Calculated properties

CHCHO* fragmentation step giving HCO* + CH* on an Ru(0001) slab by RPBE//rev-vdW-DF2 -> transition-state energy relative to the adsorbed reactant 0.52 eV
H-transfer step from adsorbed NH2N to the Mo(321) surface, NH2N* → NHN* + H* by rev-vdW-DF2 (remark: this method missed its lab check) -> transition-state energy relative to the adsorbed reactant 1.05 eV
reaction AlI* → Al* + I* on Al/Ni-terminated NiAl(110) precovered with 3.2 I per nm², 0.94 nm² cell by rev-vdW-DF2 (remark: this method missed its lab check on clean surfaces' barriers; the barrier may be too high, as the path starts above the reactants' lowest state; an earlier saddle may be higher) -> transition-state energy relative to the adsorbed reactant 1.30 eV, transition-state energy relative to the separately adsorbed products 0.74 eV, ΔE_TS relative to the clean surface (gas-phase reference for both) 0.45 eV
the reaction HCN* → CH* + N* on Rh(111) by optB88-vdW//rev-vdW-DF2 (remark: the same calculation in rev-vdW-DF2 missed its lab check) -> transition-state energy relative to the adsorbed reactant 0.94 eV, E_TS − E(gas-phase reactant) -0.48 eV
surface reaction CH(ads) → C(ads) + H(ads) on Ir(111) with CH preadsorbed at a coverage of 7.8 nm⁻², 1.03 nm² cell by r2SCAN+rVV10//rev-vdW-DF2 (remark: the same calculation in rev-vdW-DF2 missed its lab check on clean surfaces' barriers) -> transition-state energy relative to the adsorbed reactant 1.27 eV, transition-state energy relative to the separately adsorbed products 0.49 eV, ΔE_TS relative to the clean surface (gas-phase reference for both) 0.89 eV
the reaction SiH2I* → SiHI* + H* on Si-terminated tetragonal MoSi2(112) by rev-vdW-DF2 (remark: this method missed its lab check) -> transition-state energy relative to the adsorbed reactant 0.64 eV
the reaction Me-amd* → CH3NC(CH3)NCH2* + H* on Al/Co-terminated CoAl(110), Me-amd: N,N'-dimethylacetamidinate by optB88-vdW//rev-vdW-DF2 (remark: the same calculation in rev-vdW-DF2 missed its lab check; the program warned about an electronic state) -> transition-state energy relative to the adsorbed reactant 0.48 eV
dissociation of adsorbed CHNH2 into CHNH* and H* on Al-terminated RuAl(100) by optB88-vdW//rev-vdW-DF2 (remark: the same calculation in rev-vdW-DF2 missed its lab check) -> transition-state energy relative to the adsorbed reactant 0.76 eV